formula; symmetry; functional; theoretical direct gap E_g,dir [eV]; median optical excitation energy [eV]
Mg2Ge3ZnO6; Pm; HSE06; 2.621; 7.191